α-cristobalite SiO₂(101) surface with 4.9 single silanol groups per nm², gain peak (mostly the O-H stretch of hydrogen-bonded OH bonded to Mo) in the infrared difference spectrum (after less before, reacting groups only, field normal to the surface, 20 cm-1 line width) of the step O-MoCl3(OH)* + H2O → O-MoCl2(OH)2* + HCl (earlier: MoCl5 binds at O-H and loses Cl as HCl, then H2O replaces the grafted group's Cl with OH, releasing HCl), 1.6 nm² cell by r2SCAN+rVV10 (remark: not checked against measurements; the product may have lower forms) => increase in infrared intensity per cell (equivalent single line of the same height) 120 km/mol